Computed values

DFT-r2SCAN predicts that the P_Ge defect (site 2 of 4) in trigonal SnSi3Ge4 (P3m1, No. 156) (1 in 16) has a density of states within about 0.4 eV of the Fermi energy of 0.121 states/eV per atom.